## Cs₄Au₇Sn₂ in R-3m, #166
GGA-PBEsol results
DOS within ~0.4 eV of EF: 0.252 states/eV per atom